DFT results

Crystal; Space group; System; Theory; Work function φ [eV]
beta-ZrSi; Cmcm; (010) surface, 14.8 Å film; LDA; 3.2